Calculations on Mg on Sc's site next to N on O's site in cubic Sc2O3 (Ia-3) (charge +3, C1 symmetry) with DFT-r2SCAN yield a mean distance from N to 2 O neighbours (for the defect's N) of 1.364 Å, a mean distance from Mg to 3 O neighbours (for the defect's Mg) of 2.000 Å and a net spin moment of 1 μB.